Calculated properties

| crystal | space group | system | method | remark | result |
|---|---|---|---|---|---|
| hexagonal La2O3 | P-3m1, No. 164 | Y atom occupying a La lattice site next to a Si atom occupying a La lattice site, charge +1, atom: Y with 6 O at 2.23 to 2.48 Å, part of the defect | r2SCAN ΔSCF | such values missed their lab check, which had only other elements | Y 3d XPS chemical shift vs. Y on the La site (q = 0) 0.13 eV; Y 3d BE shift due to initial-state effects, relative to the Y-on-La defect at q = 0 0.05 eV; core-hole screening contribution to the Y 3d binding-energy shift with respect to substitutional Y_La with charge 0 0.08 eV |
| monoclinic HfO2 | P2_1/c, No. 14 | Y atom occupying a Hf lattice site next to a Si atom occupying a Hf lattice site, charge -1, atom: Y with 7 O at 2.13 to 2.38 Å, part of the defect | r2SCAN ΔSCF | such values missed their lab check, which had only other elements | Y 3d XPS chemical shift vs. Y on the Hf site (q = -1) 0.44 eV; Y 3d BE shift due to initial-state effects, relative to the Y-on-Hf defect at q = -1 0.43 eV; core-hole screening contribution to the Y 3d binding-energy shift with respect to substitutional Y_Hf with charge -1 0.01 eV |
| C-type Y2O3 | - | O vacancy defect next to a Ca atom occupying an Y lattice site, charge -1, on the Y site with 6 O at 2.28 Å, atom: Y with 5 O at 2.22 to 2.37 Å, 2.3 Å from the defect | r2SCAN ΔSCF | such values missed their lab check, which had only other elements | Y 3d core-level shift relative to the same site in the perfect crystal -0.96 eV; Y 3d core-level binding energy shift relative to the average over Y sites in the perfect crystal -0.99 eV; Y 3d BE shift due to initial-state effects, relative to the same lattice site in the pristine bulk -0.37 eV; ΔEB(Y 3d) due to final-state effects (vs. the same site in the pristine host) -0.59 eV |
| α-quartz GeO2 | - | Y atom occupying a Ge lattice site next to a F atom occupying an O lattice site, charge -2, atom: Y with 4 O at 2.11 to 3.01 Å and 1 F at 2.23 Å, part of the defect | r2SCAN ΔSCF | such values missed their lab check, which had only other elements | Y 3d XPS chemical shift vs. Y on the Ge site (q = -1) -0.31 eV; Y 3d BE shift due to initial-state effects, relative to the Y-on-Ge defect at q = -1 -0.12 eV; core-hole screening contribution to the Y 3d binding-energy shift with respect to substitutional Y_Ge with charge -1 -0.19 eV |